Simulation summary

crystal, functional, remark, "defect formation energy in the neutral charge state, with the Au chemical potential set by fcc Au [eV]"
isolated Au adatom on 2% biaxially compressed free-standing monolayer 2H-WSe2, HSE06 hybrid DFT, not checked against measurements, 2.51